Simulation summary

With r²SCAN, we obtain for Cd$_5$HgSe$_6$ [No. 157] a formation enthalpy of -0.68 eV atom⁻¹. With LDA, we obtain for ZrCl4 [I-42m] (at 2 GPa) a calculated direct band gap of 3.869 eV.